DFT results

crystal & symmetry & theory & result \\
\hline
InTiS2 & P3m1 & r2SCAN+rVV10 & energy width ΔE of the hyperbolic window 0.00 eV; average interband ε₂ between 800 and 2500 nm 21 \\
IrCu3Zn & P21/m & r²SCAN & average volume per atom 13 Å^3/atom \\
Hf2FeCo & P4/mmm & r²SCAN & μ_Hf -0.27 μ_B; μ_Fe 1.18 μ_B; μ_Co 1.28 μ_B \\
HgInF6 & P-1 & r²SCAN & effective mass of electrons at an angle of 13° to the crystallographic b axis 12 m₀; effective electron mass at 20° to the ab-plane normal 22 m₀ \\
Sr3IrZn2 & Pnma & r²SCAN & DOS(E_F) (with SOC) 0.62 per eV per atom \\
SrPtAuSn2 & P4/nmm & r²SCAN & Sr 4d PDOS at E_F (states/eV/Sr atom) 0.42; Pt 5d PDOS at E_F (states/eV/Pt atom) 0.21; Au 5d PDOS at E_F (states/eV/Au atom) 0.11; Sn 5s PDOS at E_F (states/eV/Sn atom) 0.045; Sn 5p PDOS at E_F (states/eV/Sn atom) 0.47 \\
Li2BeBr4 & I-42m & r2SCAN+rVV10 & formation energy -1.5 eV per atom \\
AgAu5Zn6 & Cmmm & r²SCAN & average volume per atom 16 Å^3/atom \\